According to HSE, monoclinic O6 Sc2 Sr1 Zr1 (space group P21/c, #14) has a computed E_g (direct) of 4.499 eV.
At the GGA-PBE level, hexagonal As1 Ba1 Li1 (space group P-6m2, #187) (under biaxial strain of -1.2% in the (0001) plane) shows a lattice constant a of 4.495 Å, a c-axis length of 4.637 Å, a ρ of 4.485 g/cm3, a nearest-neighbor distance averaged over all atoms of 2.890 Å, a shortest center-to-vertex distance in the Ba coordination polyhedron of 3.480 Å and a largest Ba–ligand distance in the first coordination shell of 3.480 Å.
According to MACE-MPA-0 (machine-learned potential), rhombohedral As1 In2 N1 (space group R3m, #160) (under biaxial strain of +1.6% in the (0001) plane) has an energy relative to the unstrained structure of 4.111 meV per atom and an average of the two in-plane principal stresses (tension taken as positive) of 1.818 GPa.
At the SevenNet-0 (machine-learned potential) level, monoclinic Cd1 Mg3 O8 Zn4 (space group Pm, #6) (under biaxial strain of -1.2% in the (001) plane) shows an average volume per atom of 12.7 Å3/atom.
According to PET-OMAD-S (machine-learned potential), cubic Al1 Sb1 V6 (space group Pm-3, #200) has a ΔE_f of -0.20 eV/atom.
At the GGA-PBEsol level, Ba2BiTaO6 (space group R-3) shows an electron effective mass of 0.48 m0.
According to SCAN, tetragonal Ag3 Li1 (space group I4/mmm, #139) (biaxially strained by +1.5% in the (001) plane, cell otherwise fixed) has a computed bandgap energy of 0.00 eV.
At the LAK level, monoclinic S4 Sn3 Te4 Ti1 (space group C2/m, #12) (+1.8% [100]/[010] shear strain) shows an electronic density of states near the Fermi level (within about 0.4 eV) of 0.317 states/eV per atom.
According to GGA-PBE, InBNAs (space group P3m1) has a ΔE_f of -0.03 eV/atom.
At the r²SCAN level, orthorhombic Mo1 O6 W1 (space group Imma, #74) (under biaxial strain of +1.5% in the (001) plane) shows a lattice constant a of 7.599 Å, a unit-cell parameter b of 7.599 Å, a c-axis length of 7.927 Å, a ρ of 5.452 g/cm3, a nearest-neighbor distance averaged over all atoms of 1.826 Å and a shortest center-to-vertex distance in the W coordination polyhedron of 1.745 Å.
According to GGA-PBEsol, TaSbSe5 (space group Pm) (remark: doubtful: it includes the strain energy of another functional's geometry) has a ΔE_f of -0.18 eV/atom.
At the r²SCAN level, trigonal C6 Si5 Sn1 (space group P3m1, #156) shows a lattice constant a of 3.159 Å, a c-axis length of 15.59 Å, a ρ of 4.081 g/cm3 and a nearest-neighbor distance averaged over all atoms of 1.897 Å.
According to GGA-PBE, wurtzite CdSe (+2% strain applied along the [0001] axis) has a softest optical mode frequency at q = 0 (negative if unstable) of 32.39 cm-1.
According to SevenNet-l3i5 (machine-learned potential), MgSc2O4 (space group I4/mmm) has an average volume per atom of 11.3 Å3/atom.
At the GGA-PBE level, cubic Na3SbSe4 (under biaxial strain of +1.2% in the (001) plane) shows a ρ of 3.848 g/cm3, a nearest-neighbor distance averaged over all atoms of 2.744 Å, a shortest center-to-vertex distance in the Sb coordination polyhedron of 2.521 Å, a largest Sb–ligand distance in the first coordination shell of 2.521 Å and an ε_⊥ (normal to the (001) plane) of -0.963 %.
At the GGA-PBE level, cubic Ni2 Ta3 Zn1 (space group Fd-3m, #227) shows a largest on-site spin moment of 0.000 μB.